Relaxed structures from a DFT study of the reaction Mo(CH2CHCH2)Cp(CO)2* → Mo(CH2CHCH2)(CO)2* + (Cp)* on Mo(110) precovered with 9.1 NH per nm²

They can include metastable forms and reference structures, such as a clean host or a free molecule. Learned potentials proposed many of the starting structures, and made any amorphous part.

A slab (H16Mo100N16), relaxed in rev-vdW-DF2 with the first 50 atoms held:
132
Lattice="13.6343 0 0 -4.5448 12.8545 0 0 0 27.5" pbc="T T F"
Mo 0 0 6
Mo 2.727 0 6
Mo 5.454 0 6
Mo 8.181 0 6
Mo 10.907 0 6
Mo -0.909 2.571 6
Mo 1.818 2.571 6
Mo 4.545 2.571 6
Mo 7.272 2.571 6
Mo 9.998 2.571 6
Mo -1.818 5.142 6
Mo 0.909 5.142 6
Mo 3.636 5.142 6
Mo 6.363 5.142 6
Mo 9.089 5.142 6
Mo -2.727 7.713 6
Mo 0 7.713 6
Mo 2.727 7.713 6
Mo 5.454 7.713 6
Mo 8.181 7.713 6
Mo -3.636 10.284 6
Mo -0.909 10.284 6
Mo 1.818 10.284 6
Mo 4.545 10.284 6
Mo 7.272 10.284 6
Mo 0.909 1.286 8.226
Mo 3.636 1.286 8.226
Mo 6.363 1.286 8.226
Mo 9.089 1.286 8.226
Mo 11.816 1.286 8.226
Mo 0 3.856 8.226
Mo 2.727 3.856 8.226
Mo 5.454 3.856 8.226
Mo 8.181 3.856 8.226
Mo 10.907 3.856 8.226
Mo -0.909 6.427 8.226
Mo 1.818 6.427 8.226
Mo 4.545 6.427 8.226
Mo 7.272 6.427 8.226
Mo 9.999 6.427 8.226
Mo -1.818 8.998 8.226
Mo 0.909 8.998 8.226
Mo 3.636 8.998 8.226
Mo 6.363 8.998 8.226
Mo 9.089 8.998 8.226
Mo -2.727 11.569 8.226
Mo 0 11.569 8.226
Mo 2.727 11.569 8.226
Mo 5.454 11.569 8.226
Mo 8.181 11.569 8.226
Mo 7.352 2.595 10.437
Mo 10.084 2.575 10.447
Mo -1.81 5.135 10.438
Mo 0.923 5.15 10.438
Mo 9.118 5.142 10.415
Mo 3.667 5.153 10.429
Mo 6.408 5.165 10.425
Mo 8.138 7.713 10.446
Mo 10.866 7.696 10.436
Mo 2.71 0.011 10.455
Mo 5.44 0.025 10.468
Mo 8.175 0.023 10.472
Mo 10.903 0.009 10.453
Mo 13.62 0.012 10.463
Mo -0.83 2.588 10.47
Mo 1.897 2.604 10.467
Mo 4.625 2.614 10.456
Mo -0.037 7.683 10.465
Mo 2.696 7.689 10.479
Mo 5.416 7.703 10.475
Mo -0.997 10.267 10.46
Mo 1.729 10.269 10.45
Mo 4.456 10.267 10.46
Mo 7.177 10.273 10.457
Mo 9.906 10.267 10.466
Mo 5.576 3.841 12.649
Mo 8.244 3.839 12.578
Mo 10.89 3.921 12.628
Mo 7.421 6.385 12.608
Mo -0.903 6.508 12.646
Mo 10.057 6.473 12.577
Mo 4.012 1.344 12.692
Mo 6.736 1.288 12.682
Mo 9.409 1.298 12.682
Mo 1.266 1.361 12.695
Mo 12.126 1.371 12.707
Mo 0.018 3.881 12.708
Mo 2.799 3.873 12.714
Mo 1.901 6.447 12.681
Mo 4.678 6.436 12.674
Mo 9.026 9.041 12.73
Mo -1.935 9.075 12.73
Mo 2.281 11.516 12.697
Mo 5.021 11.506 12.697
Mo -3.172 11.585 12.699
Mo -0.443 11.575 12.692
Mo 7.737 11.559 12.7
Mo 0.765 9.031 12.759
Mo 3.506 9.01 12.765
Mo 6.293 8.989 12.771
N 10.85 0.014 13.745
N 5.418 0.021 13.752
N 2.68 0.053 13.757
N 13.583 0.053 13.753
N 3.593 12.835 13.75
N 6.142 7.237 13.938
N 0.498 7.276 13.949
N 1.382 3.023 13.985
N 4.224 3.009 13.982
N 12.193 3.058 13.968
N 3.325 7.262 13.951
N 2.167 9.931 14.019
N 4.921 9.903 14.009
N 7.679 9.921 14.01
N -3.264 9.964 14.008
N -0.571 9.968 14.008
H 2.68 0.05 14.788
H 5.437 0.014 14.783
H 10.849 0.002 14.777
H 13.601 0.046 14.784
H 3.607 12.83 14.781
H 1.421 3.013 15.011
H 4.267 3.022 15.008
H 12.222 3.108 14.992
H 6.103 7.23 14.963
H 0.461 7.328 14.973
H 3.286 7.308 14.976
H 2.131 9.938 15.046
H 4.878 9.923 15.035
H 7.686 9.917 15.037
H -3.295 9.968 15.034
H -0.638 9.962 15.033
